Within the study of adsorption in the RPA (on RPBE's orbitals and r2SCAN's structures), the (100) surface of Ni5Zn3Ga2 (space group Cmmm) (sites: 1) is found to have an adsorption energy of CH3 in the RPA of 0.68 eV.